DFT results

Compound & System & Method & Remark & Y···O separation of the attacked centre and the leaving atom [Å] & Y(attacked)–O(molecule) distance [Å] & Distance d(O–H) between the molecule's O and the H being transferred [Å] & Internuclear distance r from the migrating H to the leaving-group O [Å] \\
\hline
Y2Si2O7 glass & reaction Y-O + H2O → Y-OH + H-O of one molecule with one Y-O bond, at one 2.19 Å bond picked as typical, with the attacked Y bonded to 7 O, and the leaving O to 1 Si and 2 Y at angles of 108° and 141° to the bond, with the molecule beside it, before it reacts & r2SCAN+rVV10 & a learned potential made the glass; other bonds change too & 2.20 & 2.49 & 1.05 & 2.41 \\